DFT results

crystal  symmetry  system  functional  remark  result  measured
CdMoO6Te  P-421m, tetragonal  -  r²SCAN+rVV10 and r²SCAN  -  αe 4.29; binding energy of the electron polaron 230 meV; effective mass of the electron polaron 6.9 mₑ; average energy of the polar longitudinal-optic modes 51 meV  -
rock-salt CNb  -  -  r2SCAN meta-GGA  -  average linear thermal expansivity at T = 300 K 6.7 ppm/°C; average linear CTE (300–1000 K) 7.9 ppm/°C; full-QHA average linear expansion coefficient α at 300 K 7.0 ppm/°C; Gruneisen constant at 300 K 2.21; thermal pressure coefficient γV at 300 K 6.2 MPa/K; zero-point volume expansion 0.58 % of volume  linear thermal expansion coefficient = 6.5 10⁻⁶/K (298 K)
NbO2  P21/c, monoclinic  -  HSE06 + SOC  -  intrinsic conductivity per unit relaxation time (σ/τ) along the best-conducting principal axis at T = 600 K 0.00016 ×10¹⁸ per Ω m s; intrinsic conductivity per unit relaxation time (σ/τ) along the best-conducting principal axis at T = 900 K 0.014 ×10¹⁸ per Ω m s; second-highest principal conductivity over scattering time at 600 K without doping 0.00014 ×10¹⁸ per Ω m s; second-highest principal conductivity over scattering time at 900 K without doping 0.012 ×10¹⁸ per Ω m s; undoped conductivity-to-relaxation-time ratio in the third most conductive principal direction at 600 K 0.00011 ×10¹⁸ per Ω m s; undoped conductivity-to-relaxation-time ratio in the third most conductive principal direction at 900 K 0.0089 ×10¹⁸ per Ω m s  -
AuF6Sr  P-1, triclinic  -  r2SCAN meta-GGA  -  average on-site force constant of Sr 66 N/m; average on-site force constant of Au 681 N/m; average on-site force constant of F 122 N/m  -
ErNaS2  R-3m, rhombohedral  -  r2SCAN meta-GGA  -  highest lattice vibrational frequency 314 cm^-1; zone-center wavenumber νLO of the highest longitudinal mode 314 cm^-1; mean vibrational frequency 181 cm^-1; ΘD from the first moment of the phonon DOS 348 K; width of the largest phonon bandgap 0 cm^-1; ZPVE 33.7 meV/atom  -
Ba2SrFe2O6  I4/mmm  at 600 K  r²SCAN+U  -  frequency at 50% cumulative lattice thermal conductivity 57 cm^-1; frequency at 90% cumulative lattice thermal conductivity 315 cm^-1  -
Ca2O8Sn3  P63mc, hexagonal  -  r2SCAN meta-GGA  signs depend on the cell's orientation  electro-optic tensor element r33 2.38 pm/V; electro-optic tensor element r13 -0.28 pm/V; electro-optic tensor element r51 -0.22 pm/V  -
Dy2Tc2O7  Fd-3m  -  r²SCAN and HSE06  -  frequency of the highest polar LO mode 719 cm^-1  -